Formula, Symmetry, System, Theory, Remark, Result
SrCu2O3, "Cmmm, no. 65", "[001] axis strained by +3%, remaining dimensions unchanged", DFT-HSE06, -, "near-Fermi-level density of states (DOS, window half-width ≈ 0.2 eV) 0.193 states/eV per atom"
TiMoAlC, P-3m1, -, rSCAN, -, "near-Fermi-level density of states (DOS, window half-width ≈ 0.2 eV) 0.290 states/eV per atom"
PtCo5, P-62m, -, DFT (LDA), -, "near-Fermi-level density of states (DOS, window half-width ≈ 0.2 eV) 0.833 states/eV per atom; spin polarisation near the Fermi level -51.51 %; maximum local spin moment 1.673 Bohr magnetons; orbital magnetic moment of the most magnetic element 0.072 Bohr magnetons"
Mg4GaIn5, P4/mmm, -, DFT-PBEsol, -, "near-Fermi-level density of states (DOS, window half-width ≈ 0.2 eV) 0.383 states/eV per atom"
Zr2MoGe2, P4/mbm, -, DFT-r2SCAN, -, "near-Fermi-level density of states (DOS, window half-width ≈ 0.2 eV) 0.307 states/eV per atom"
TaTi3P4, "C2, no. 5", under 8 GPa pressure, DFT-r2SCAN, -, "near-Fermi-level density of states (DOS, window half-width ≈ 0.2 eV) 0.839 states/eV per atom"
Au2Ag3, "R-3m, no. 166", -, MS-PBEl, -, "near-Fermi-level density of states (DOS, window half-width ≈ 0.2 eV) 0.269 states/eV per atom"
TaNbRuCo3, "R3m, no. 160", +0.8% biaxial strain parallel to (11-20), DFT-r2SCAN, -, "near-Fermi-level density of states (DOS, window half-width ≈ 0.2 eV) 0.933 states/eV per atom; spin polarisation near the Fermi level -1.52 %; maximum local spin moment 1.534 Bohr magnetons"
ZrTiSe3Te, "Cm, no. 8", -2% biaxial strain parallel to (100), DFT-HSE06, -, "near-Fermi-level density of states (DOS, window half-width ≈ 0.2 eV) 0.100 states/eV per atom"
UPdSb2, "P4/nmm, no. 129", -, MS0, not the ground state, "near-Fermi-level density of states (DOS, window half-width ≈ 0.2 eV) 0.843 states/eV per atom; spin polarisation near the Fermi level 40.01 %; maximum local spin moment 2.054 Bohr magnetons"
Pd5SnPb, "P4/mmm, no. 123", uniaxially strained by -1% along [001], DFT-r2SCAN, -, "near-Fermi-level density of states (DOS, window half-width ≈ 0.2 eV) 0.247 states/eV per atom; strain-induced change in total energy 0.466 meV atom⁻¹; applied uniaxial stress (σ > 0 for tension) -0.819 GPa"
VAu, "P21/m, no. 11", -, DFT-HSE06, doubtful, "near-Fermi-level density of states (DOS, window half-width ≈ 0.2 eV) 0.508 states/eV per atom; Fermi velocity averaged over the Fermi surface 5.456 10⁵ m/s"